Computed values

DFT (PBE) gives CaMgPb in P4/nmm (temperature: 300, doping: 20) a theoretical band gap with SOC (negative for band overlap) of -0.60 eV.
Measurements on BaSiF6 (R-3m) find a formation enthalpy of -2894 kJ/mol (298 K). DFT (r2SCAN) predicts that BaSiF6 (barium hexafluorosilicate) in R-3m has a formation energy of -3.8 eV/atom.
DFT (r2SCAN) predicts that Pb3MgNb2O9 in P-3m1 (remark: without LO-TO splitting) has a highest optical phonon frequency at Γ of 827 cm^-1.
DFT (r2SCAN) predicts that NaAgY2S4 in R-3m has an electron effective mass m* of 0.87 m_0.